Computed values

La3Rh2In2Ga (Amm2) was studied in DFT-PBEsol, where its average distance from Ga to its 10 nearest neighbors equals 3.124 Å. Within DFT-HSE06, a neutral N-on-Al antisite (next to 4 P) in Ga2Al2NP3 (P3m1, trigonal) (32 atoms per supercell) (remark: doubtful) is found to have a total spin moment ms of the cell of 0.500 μ_B and a largest single-site spin moment (m_max) of 0.052 μ_B. Within HSEsol, a (100)-oriented Ag3Zn4Al4 surface (P-1, triclinic) (4.7 Å thick) is found to have a calculated band gap Eg of 0.00 eV. A neutral Ni-on-Pd antisite in SrPdNiSb2 (P4/nmm, tetragonal) (30-atom supercell, elemental reference states) was studied in DFT-PBEsol, where its formation energy equals 0.46 eV. C substituting for P (site 1 of 2) in Al3PAs2 (Pm) (1 in 8) was studied in DFT-HSE06 (remark: doubtful: it includes the strain energy of another functional's geometry), where its substitution energy equals 3.08 eV. A neutral Br-site vacancy in a sheet of YFBr2 (36 atoms per supercell) was studied in HSE12s (remark: doubtful), where its electron affinity equals 3.28 eV. VWPt6 (P-6m2, hexagonal) was studied in DFT-HSE06, where its density of states within about 0.4 eV of the Fermi energy equals 0.448 states/eV per atom. Within HISS, a (001)-oriented cobalt(II) tellurite surface (Pnma, orthorhombic) (10.5 Å thick) (remark: not the ground state) is found to have an electron affinity of 2.26 eV. A slab cut parallel to the (11-20) plane of Mg4Pt2GaGe (slab thickness of about 11 Å, indexed in the ordered cell, Mg atoms nearest the surface replaced with Hg) was studied in DFT-PBEsol, where its work function equals 4.59 eV. Within optB88-vdW, a neutral Sr interstitial in Sr2SnGe2 (P4/mbm) (30-atom cell, from the pure elements) (remark: doubtful: it includes the strain energy of another functional's geometry) is found to have a formation energy of 2.08 eV. A neutral Cu interstitial in NaSrCuF6 (P312, trigonal) (27 atoms per supercell) was studied in DFT-PBEsol, where its total spin moment ms of the cell equals 5 μ_B and its largest single-site spin moment (m_max) equals 0.940 μ_B. Within DFT-r2SCAN, a (100)-oriented dittmarite-type KH2NiPO5 surface (5.5 Å thick) is found to have a magnetization M of 0.20 μB per atom. Within DFT-PBEsol, a slab cut parallel to the (110) plane of MgZrPd2 (≈9 Å thick, Mg → Ga substitution at the outermost Mg sites) is found to have a mean nearest-neighbour distance of 2.688 Å, a distance between the outermost atomic planes of 6.728 Å and a distance from a substituted site to the nearest host atom in the film of 2.715 Å. Within DFT-PBEsol, a (100)-oriented tritin tetraoxide surface (Pbam, orthorhombic) (7.3 Å thick) is found to have an electron affinity of 4.32 eV. BaFeTeO6 (P312, trigonal) was studied in PBEsol+SOC, where its largest single-site spin moment (m_max) equals 1.733 μ_B and its magnitude of the largest atomic orbital magnetic moment equals 0.006 μ_B. a (11-20)-oriented bismuth indate surface (R3c, rhombohedral) (8.8 Å thick) was studied in DFT-PBEsol, where its ionization potential equals 5.82 eV. The (110) surface of TiNi8 (I4/mmm) (15.8 Å film) was studied in DFT-PBEsol, where its work function equals 4.91 eV. Within DFT-HSE06, a neutral S-site vacancy (site 3 of 3) in WSn3S5Se3 (Cm, monoclinic) (24-atom supercell, elemental reference states) (remark: doubtful: it includes the strain energy of another functional's geometry) is found to have a formation energy of -0.87 eV. Within DFT-r2SCAN, a (100)-oriented UAsTe surface (P4/nmm, tetragonal) (6.1 Å thick) (remark: doubtful: the cell isn't fully relaxed) is found to have a density of states within about 0.2 eV of the Fermi energy of 0.709 states/eV per atom, a spin polarization near EF of 75.56 % and a largest single-site spin moment (m_max) of 2.597 μ_B. Within DFT-r2SCAN, CaTeMoO6 (P-42_1m, tetragonal) is found to have an electron effective mass m* of 1.49 m0. Within DFT-r2SCAN, SrReF6 (Fm-3m) (remark: doubtful) is found to have a harmonic average of the effective mass of holes over crystal directions of 8.013 m0. Ga at the Nb position in wolframite-type indium orthoniobate (substitution level 1/4) was studied in DFT-HSE06, where its unit cell dimension a equals 4.809 Å, its cell length b equals 5.806 Å, its c lattice constant equals 5.167 Å, its average nearest-neighbor distance at the 6-coordinate dopant site equals 1.978 Å and its per-atom volume change ΔV/V0 equals 0.076 %. Hg at the Ga position in Ba2InGaO5 (Ima2, orthorhombic) (substitution level 1/4) was studied in DFT-r2SCAN (remark: doubtful: the moment doesn't fit the electron count, so bands are partly filled on this k-mesh), where its total spin moment ms of the cell equals 0.778 μ_B and its largest single-site spin moment (m_max) equals 0.071 μ_B. Within DFT-PBEsol, a slab cut parallel to the (100) plane of ordered Hg0.5Zn0.5Se (t_film ≈ 11 Å, surface ∥ parent {10-10}_hex, S replacing the outermost Se) is found to have an ionization potential of 5.68 eV. CoAgCu5 (I4mm, tetragonal) was studied in DFT-r2SCAN, where its unit cell dimension a equals 2.598 Å and its c lattice constant equals 25.44 Å. An isolated sheet of AgCuS6 (C2/m, monoclinic) (2-layer-thick film) was studied in rVV10, where its density of states within about 0.2 eV of the Fermi energy equals 0.357 states/eV per atom. Within vdW-DF3-opt1, neutral O in an interstitial position in RuRh7 (Fm-3m, cubic) (32 atoms per supercell) is found to have a density of states within about 0.4 eV of the Fermi energy of 1.278 states/eV per atom. Within DFT-HSE06, I substituting for Te in Cu2CdSnTe4 (I-42m) (1 in 16) is found to have a calculated largest energy gap near the Fermi level of 0.357 eV and a calculated energy gap between occupied and unoccupied states of 0.000 eV. V2HfMoO8 (Cmm2, orthorhombic) was studied in PET-OMat-S (machine-learned potential) (remark: doubtful: it relaxed to a cell whose proportions differ from the given one's by over 8%), where its volume equals 11.3 Å³ per atom. Zr3InC (Cmcm, orthorhombic) was studied in DFT-HSE06, where its density of states within about 0.4 eV of the Fermi energy equals 0.472 states/eV per atom. a (110)-oriented TaMoN surface (P4/nmm, tetragonal) (10.8 Å thick) was studied in r2SCAN+SOC, where its work function equals 3.78 eV. Within DFT-HSE06, a (001)-oriented Sr2CrN3 surface (P-1, triclinic) (12.1 Å thick) is found to have a mean nearest-neighbour distance of 2.005 Å, a film thickness t from the outermost nuclear positions of 10.87 Å and a shortest interatomic distance of 1.644 Å.